Simulation summary

Compound; Space group; Functional; V/N [A^3/atom]
Mg2Co3Ni3C2; P-4m2; r2SCAN; 10.6